| Compound | Space group | System | Method | Remark | Result |
|---|---|---|---|---|---|
| reaction chd* → cyclo[CH2CHCHCHCHCH]* + H* on Ir(111) precovered with 1.9 (MeCp) per nm² | - | 1.61 nm² cell, chd: 1,3-cyclohexadiene | harmonic transition-state theory on optB88-vdW//rev-vdW-DF2 | the same calculation in rev-vdW-DF2 missed its lab check on clean surfaces' barriers; may be too fast, as any rise to the separated fragments isn't counted | log₁₀ of the forward rate constant kf (s⁻¹) at 200 °C 6.1; log₁₀ of the forward rate constant kf (s⁻¹) at 300 °C 7.4; log₁₀ of the forward rate constant kf (s⁻¹) at 400 °C 8.3 |
| vanadium at the Σ19 (116)[1-10] symmetric tilt boundary of body-centered cubic Mo | - | replacing Mo at the most open boundary site, coverage of one solute atom per 0.61 nm² | DFT-r2SCAN | this method missed its lab check | solute binding energy relative to a substitutional site in bulk Mo, negative if bound 0.40 eV |
| Cl-covered monoclinic HfO2(-111), 9.2 Cl atoms/nm² | - | reaction Hf* + 4 Cl* + 3 CH3COOH(g) → Hf vacancy + HfCl(CH3COO)3(g) + 3 HCl(g) at a top Hf atom (originally bonded to 4 O and 3 Cl), surface unit cell of 1.31 nm² | rev-vdW-DF2//r²SCAN+rVV10 | r2SCAN+rVV10 missed its lab check on which materials etch; includes the strain of a crowded layer; may include a rearrangement of the surface | overall reaction energy per removed atom 0.50 eV |
| bilayer of α-In2Se3-type Al2Te3 (fourfold side down) in AbBcA AbBcA stacking | - | stacking listed bottom to top, anions in uppercase | rev-vdW-DF2 | not checked against measurements; rough, as the gap is nearly or fully closed | Δφ (electrostatic potential in vacuum, above minus below) -2069.4 mV |
| decomposition of adsorbed Al(CH3CH(CH2)CH3)(CH2CHCH2) to adsorbed Al(CH2CHCH2) and CH3CH(CH2)CH3 on aluminum-terminated Ni2Al3(10-11) | - | - | harmonic transition-state theory on RPBE//rev-vdW-DF2 | - | log₁₀ of the forward rate constant kf (s⁻¹) at 200 °C 3.9; log₁₀ of the forward rate constant kf (s⁻¹) at 300 °C 5.4; log₁₀ of the forward rate constant kf (s⁻¹) at 400 °C 6.4; log10 of the site-normalized backward rate constant in s⁻¹ at unit coverages, 300 °C 3.0 |
| α-cristobalite SiO2(101) with 4.9 F per nm² | - | etch step (*O)3SiF + CF3(g) → (*O)2SiF(CF3) + *O• (CF3• breaking the Si-O back bond, from the Si side), 1.63 nm² cell | r²SCAN+rVV10 | - | new Si-C bond length in the product 1.90 Å |
| reconstructed a-InGaZnO4 surface with OH, where Br has displaced OH at 5.2 per square nanometre | - | recoil ejection of GaBr from the surface, kick along the outward normal to the group GaBr as a whole with ligands that it shared with its neighbours, which has 4 Ga-O and 1 Br-In bonds to the surface and whose Ga lies 2.33 Å below the highest atom, 1.16 nm² cell at 0 K | r²SCAN molecular dynamics | not checked against measurements; a learned potential made the glass | estimated residual outward kinetic energy of GaBrO after escape, for a recoil energy of 16.91 eV 0.47 eV |
| cubic Si | Fd-3m, No. 227 | Ru substituting for Si at an undissociated screw dislocation, Burgers vector 1/2⟨110⟩, line along ⟨110⟩, core structure: glide set, reconstructed with a double period, one defect per 15.4 Å of line | HSE06 on r²SCAN geometries | the same calculation in r2SCAN missed its lab check | defect–dislocation binding energy for q = 0, positive for attraction 0.31 eV |
| interstitial H near the Si(001)/SiO2 interface | - | depth 0.5 Å in Si (interface 1), bonded to 1 O in charge state +1 and to 1 Si in charge state -1 | DFT-HSE06 | one site in one model; its depth differs with its charge; this method missed its lab check | (+1/0) charge transition level above the Si VBM 0.66 eV; thermodynamic transition level (+1/0), energy below the conduction band minimum of Si 0.47 eV; thermodynamic transition level ε(+1/0) relative to the valence band maximum of amorphous SiO2 4.26 eV; EC − Et (+1/0, a-SiO2) 3.22 eV; (0/-1) charge transition level above the Si VBM 0.84 eV; thermodynamic transition level (0/-1), energy below the conduction band minimum of Si 0.28 eV |
| shorted FeCAP made of (001)-oriented Pca21 HfO2 and W(110) electrodes | - | 8 cation planes thick, bcc W strained to fit the film, abrupt single-domain model, polarization counted from cubic fluorite, with 1/2 N added for each outermost cation at its top interface | RPBE on r²SCAN+rVV10 geometries | not checked against measurements; such voltages were far off in lab checks, mostly with the wrong sign | built-in voltage Vbi (top minus bottom electron barrier, D = 0) -0.09 V |
| C(CH3)CH2CH2CHCH ring adsorbed on Rh(100) | - | - | r²SCAN+rVV10//rev-vdW-DF2 | the same calculation in rev-vdW-DF2 missed its lab check | energy of formation from CH4(g) and H2(g) 4.14 eV |
| 4-layer stack of H-MoTe2 in AbA CaC AbA BaB stacking | - | stacking listed bottom to top, anions in uppercase | optB86b-vdW | not checked against measurements; sensitive to the choice of valence shells | interlayer binding energy per interface 25.29 meV/Å^2 |
| cation-deficient rocksalt Zn0.67Mg0.33O with 4.17% Ce and 4.17% compensating vacancies on the cation sublattice | - | relaxed lattice parameters and positions (zero stress), one Zn28Mg16Ce2O48 SQS, no configurational averaging | r²SCAN+rVV10 | this method missed its lab check | total energy difference with respect to the wurtzite phase -19.6 meV per formula unit |
| clean Ge(001)-2×1 | - | band of the symmetric Si-Cl stretch of Cl bonded to Si (one mode per cell) at the reacting site after the step SiH2Cl2(g) → SiHCl2* + H* (at the two atoms of one dimer (bare Ge and bare Ge)), 2.6 nm² cell | r²SCAN+rVV10 | the product may have lower forms | average length of the stretching bonds 2.055 Å; bond-parallel Cartesian force constant k∥ between the two bonded atoms 14.5 eV/Å² |
| reaction H2* + I* → HI* + H* on Al/Cu-terminated θ-CuAl2(101) | - | - | rev-vdW-DF2 | - | breaking H–H bond length in the transition state 1.26 Å; H–I distance in the transition state, forming bond 1.77 Å; magnitude of the imaginary vibrational wavenumber at the saddle point, slab kept rigid 362 cm^-1; q_ads(TS), net Bader charge -0.64 e; ZPE(TS) − ZPE(reactant state) -0.06 eV |
| in-plane Ge diffusion at the Cu(111)/TiN(111) coincidence interface (Ti-terminated TiN) | - | coincidence-site match of 4:3 surface cells, θ = 30°, TiN strain -2.4%, -2.4% | DFT-PBEsol | the same calculation in r2SCAN missed its lab check; an idealized interface | Ge–V pair migration energy along [-101] (Cu sites) 0.78 eV; Ge–V pair migration energy along [1-21] (Cu sites) 0.78 eV |
| cubic Mg3CdTe4 | P-43m, No. 215 | lead at the cadmium position, ordered alloy, elemental reference states for all atomic chemical potentials | DFT-HSE06 | not checked against measurements | energy of defect formation with the Fermi level at the gap centre 1.07 eV; defect charge state q (EF at midgap) 0.00 e; defect formation energy ΔHD,q (q = +2, EF = EV) 0.06 eV; defect formation energy ΔHD,q (q = +1, EF = EV) 0.29 eV; defect formation energy ΔHD,q (q = 0, EF = EV) 1.07 eV |
| hydroxylated hexagonal La2O3(0001) with a surface OH concentration of 10.0 × 10¹⁴ cm⁻² | - | surface O atom (bonded to H and 2 La; donating an H bond to S; 0.1 Å below the adsorbate-free surface's top heavy atom; one of 2 alike) beside reacted H2S (split into SH (on La) and H (on O)), coverage = 0.83/nm2 | PBEsol ΔSCF on r²SCAN+rVV10 geometries | its lab check passed, but had no case like this; one of several forms of this termination; the surface is metastable, as it has a lower form; other products may be lower; a little less sure, as it converged slowly | O 1s core-level binding energy (CLBE, from the surface's pre-adsorption vacuum level, aligned to one measured peak) 533.67 eV |
| a free-standing (111) film of 6 cation layers cut from cubic (fluorite, Fm-3m) CeO2 | - | 1×2 cell, bare, doped with 1 Zr for Ce per 102 Å² cell, dopants in the outermost cation layer | one-shot HSE06 on r²SCAN+rVV10 orbitals and geometries | not checked against measurements; the k-mesh can miss a band edge | IP (surface near the dopants) 7.08 eV; E_vac − E_VBM at the far surface 7.05 eV |
| Ge-Ge bond cleavage in Ge(GeH3)(OH)2-GeH3 (a cluster model of germanium) by HF2⁻ in aqueous solution | - | reactants plus 2 explicit H2O, etchant conc. 1 M, direct non-adduct route | ωB97M-V/SMD//B3LYP-D4 | this method missed its lab check; the change with temperature is unreliable; ωB97M-V's barriers for Ge and SiGe are far above those from measured etch rates | free energy of activation ΔG_act (80 °C, max. rise from reactants or any prior minimum) 134.7 kJ/mol; log10 of the pseudo-first-order Eyring rate constant per bond in s⁻¹ at 80 °C and 1 mol/L etchant -7.1 |
| gas-phase dissociation SbCl2(OtBu) → SbCl2 + OtBu | - | - | PBE0-D3(BJ)//ωB97X-D3(BJ) | not checked against measurements | dissociation energy at 0 K 2.97 eV |
| a free-standing (100) film of 8 cation layers cut from tetragonal (P42/nmc) Hf0.5Zr0.5O2 | - | indexed on a 3.6 × 3.6 × 5.2 Å cell, Hf and Zr in alternate planes, with 3 × (O replaced by NH) on each face per 37 Å² cell | LDA on r²SCAN+rVV10 geometries | not checked against measurements; the bare film is only metastable; it may have no barrier to the lower form; only metastable | energy per O-to-NH exchange on the clean film by reaction with NH3 and loss of H2O (products minus reactants) 0.781 eV |
| Sn(C10H12N2O8)²⁻ (aq) | - | roughly trigonal prismatic, singlet, ligand bound by 2 amine N and 4 carboxyl O; ligand, in any protonation state: ethylenediaminetetraacetate | ωB97M-V/SMD//B3LYP-D4 with no outer waters | - | HOMO energy -8.214 eV; lowest unoccupied molecular orbital (LUMO) energy (state may be diffuse) 0.890 eV; ΔE_solv (continuum model) -750.4 kJ/mol; dipole moment about the center of mass 12.49 D |
| Cl_N in an amorphous HfO2/amorphous SiO2 stack between TiN(001) electrodes with 1.7 excess O per nm² | - | in the electrode's outer plane at interface 1 (with the amorphous HfO2), at a site bonded to 5 Ti, 8.6×10¹³ per cm² | LAK | one site in one model | QTAIM atomic charge of Cl -0.81 e |